Computed values

We ran r²SCAN on Pb2RbAsBr2(11-20) [P-6m2, hexagonal] (thickness t = 8.6 Å) and found that its surface energy γ is 0.26 J/m^2.